DFT results

TiZr₂Ta₅Si₄ [Cmm2, no. 35], -1% [010] uniaxial strain
functional: r²SCAN
lattice constant a: 5.121 Å
unit cell dimension b: 8.864 Å
c: 8.772 Å
ρ_calc: 10.40 g/cm3
average nearest-neighbor distance ⟨dNN⟩: 2.629 Å
shortest center-to-vertex distance in the Si coordination polyhedron: 2.561 Å

L1₁-ordered PtCu
functional: SCAN
mean magnitude of the group velocity on the Fermi surface: 8.077 10⁵ m/s